First-principles data

TaGe (P63/mmc) | revPBE | density of states within about 0.2 eV of the Fermi level: 0.481 states/eV per atom